Simulation summary

Formula, Space group, System, Theory, Result
RaO, Fm-3m, "(110) surface, 16.0 Å film", HSE06, calculated Eg 2.1 eV
ilmenite-type ZnGeO3, R-3, "(10-11) surface, 16.5 Å film", rigid-ion Morse (force field), surface formation energy 1.9 J/m^2